compound, symmetry, case, method, remark, result
ilmenite-type ZnSiO₃, "R3̄, no. 148", "point defect Co_Zn, substituted fraction x = 1/8", r²SCAN+rVV10, -, net spin moment of the cell 3 μB; largest spin moment on one atom 2.600 μB
NaGaCl₄, "P2₁2₁2₁, no. 19", "point defect Cd_Na, substituted fraction x = 1/4", DFT (r2SCAN), doubtful, net spin moment of the cell 1 μB; largest spin moment on one atom 0.387 μB
cubic BaZrO₃, "Pm3̄m, no. 221", "point defect P_O, dopant: P, 4.17%", PBEsol+SOC, -, "net spin moment of the cell 1 μB; largest spin moment on one atom 0.303 μB; largest orbital moment on one atom, in size 0.002 μB"
Al7P6As, R3m, "neutral Al vacancy (site 2 of 7), 56-atom cell", DFT (PBEsol), "doubtful: the moment doesn't fit the electron count, so bands are partly filled on this k-mesh", net spin moment of the cell 1.222 μB; largest spin moment on one atom 0.139 μB
wurtzite-derived MnGeN₂, -, "point defect Sb_Ge, substituted fraction x = 1/8", r²SCAN+rVV10, -, net spin moment of the cell 0.969 μB; largest spin moment on one atom 4.080 μB
In4Ga3AlP8, Pm, "neutral Ga vacancy (site 2 of 3), 32-atom cell", DFT (PBEsol), doubtful, net spin moment of the cell 0.423 μB; largest spin moment on one atom 0.064 μB
Zn2Si2P3As, C2, "Sn substituting for As, 1 in 4", DFT (PBEsol), doubtful, net spin moment of the cell 0.101 μB; largest spin moment on one atom 0.026 μB
Sn₂Si₃C₂Ge₃, "C2, no. 5", "point defect Fe_Sn, substituted fraction x = 1/6", SCAN+rVV10, -, net spin moment of the cell 2 μB; largest spin moment on one atom 2.531 μB
graphite (C), "P6₃/mmc, no. 194", "point defect Co_C (site 1 of 2), dopant: Co, 2.08%", AK13, "doubtful: the moment doesn't fit the electron count, so bands are partly filled on this k-mesh", net spin moment of the cell 0.778 μB; largest spin moment on one atom 0.157 μB
Sr₂HfSnO₆, "I4/m, no. 87", "point defect In_Sn, substituted fraction x = 1/4", mBJ, -, net spin moment of the cell 0.997 μB; largest spin moment on one atom 0.174 μB
KCdSbCl₆, "P312, no. 149", "point defect Kᵢ⁰, supercell of 27 atoms", optB88-vdW, doubtful, net spin moment of the cell 0.001 μB; largest spin moment on one atom 0.000 μB
NaFeSO4F, P-1, "N substituting for O (site 4 of 4), 1 in 16", DFT (PBEsol), doubtful, net spin moment of the cell 0.254 μB; largest spin moment on one atom 3.500 μB
Bi₂OS₂, "Cmme, no. 67", "point defect Sb_S (4-fold site), substituted fraction x = 1/12", EV93, "doubtful: the moment doesn't fit the electron count, so bands are partly filled on this k-mesh", net spin moment of the cell 0.503 μB; largest spin moment on one atom 0.129 μB
Ti₄SnTe₈, "R3̄m, no. 166", "point defect Cᵢ⁰, supercell of 26 atoms", vdW-DF2, doubtful, net spin moment of the cell 0.001 μB; largest spin moment on one atom 0.006 μB
double perovskite MgLa₂TiO₆, -, "point defect Pb_La, substituted fraction x = 1/8", DFT (PBEsol), -, net spin moment of the cell 1 μB; largest spin moment on one atom 0.154 μB
1T-HfS₂, -, "point defect Er_Hf, substituted fraction x = 1/9", MGGAC, doubtful, net spin moment of the cell 2.97 μB; largest spin moment on one atom 2.967 μB
kapellasite (H₆Cu₃ZnO₆Cl₂), -, "point defect Fe_Cu, substituted fraction x = 1/6", DFT (r2SCAN), -, net spin moment of the cell 9 μB; largest spin moment on one atom 3.720 μB
BaH₂Ni₃V₂O₁₀, "R3̄m, no. 166", "point defect Fe_Ni, substituted fraction x = 1/6", DFT (r2SCAN), not the ground state, net spin moment of the cell 14 μB; largest spin moment on one atom 3.430 μB
Sr₃Al₂MoO₉, "P3̄m1, no. 164", "point defect V_Sr⁰ (site 2 of 2), supercell of 45 atoms", DFT (r2SCAN), -, net spin moment of the cell 2 μB; largest spin moment on one atom 0.326 μB
MgCdZn2Te4, Pm, "As substituting for Te (next to 1 Cd, 2 Mg and 1 Zn), 12.5% As", WC, doubtful, net spin moment of the cell 0.079 μB; largest spin moment on one atom 0.025 μB
orthorhombic InS, "Pnnm, no. 58", "point defect Re_In, substituted fraction x = 1/16", revM06, -, net spin moment of the cell 2 μB; largest spin moment on one atom 1.856 μB
pseudolyonsite (Cu₃V₂O₈), -, "point defect Ag_Cu (site 2 of 2), substituted fraction x = 1/6", r²SCAN+rVV10, not the ground state, net spin moment of the cell 6 μB; largest spin moment on one atom 0.682 μB
chalcopyrite MgSiP₂, -, "point defect Ti_Mg, substituted fraction x = 1/8", DFT (LDA), -, net spin moment of the cell 1.975 μB; largest spin moment on one atom 1.694 μB
wolframite-type MgMoO₄, "P2/c, no. 13", "point defect Si_Mg, substituted fraction x = 1/4", DFT (PBEsol), -, net spin moment of the cell 0.003 μB
Ru₂CoAl₃, "P4/nmm, no. 129", "point defect Ru_Al⁰ (8-fold site), supercell of 24 atoms", r²SCAN+rVV10, doubtful, net spin moment of the cell 2.298 μB
HgZn3S3Te, R3m, "neutral S vacancy (site 1 of 3), 32-atom cell", DFT (r2SCAN), "doubtful: the moment doesn't fit the electron count, so bands are partly filled on this k-mesh", net spin moment of the cell 1.343 μB; largest spin moment on one atom 0.100 μB
Ba3CaFe2O9, P-3m1, "Cu substituting for Fe, 1 in 6", DFT (PBEsol), -, net spin moment of the cell 3 μB; largest spin moment on one atom 2.135 μB
titanite-type CaGe2O5, C2/c, "Au substituting for Ge (4-fold site), 1 in 8", MS0, -, net spin moment of the cell 1 μB; largest spin moment on one atom 0.269 μB
Sr₂PAt, "R3̄m, no. 166", "point defect At_Sr⁰, supercell of 28 atoms", mTASK, -, net spin moment of the cell 0.993 μB; largest spin moment on one atom 0.246 μB
Ni₃Zn₂O₈, "C2/m, no. 12", "point defect S_O (next to 3 Ni), dopant: S, 12.5%", mTASK, -, net spin moment of the cell 2 μB; largest spin moment on one atom 0.764 μB
fergusonite LuNbO₄, -, "point defect Re_Lu, substituted fraction x = 1/4", DFT (r2SCAN), -, net spin moment of the cell 2 μB
chalcopyrite CuAlS₂, -, "point defect Ni_Al, substituted fraction x = 1/8", vdW-DF, -, net spin moment of the cell 2.974 μB; largest spin moment on one atom 1.256 μB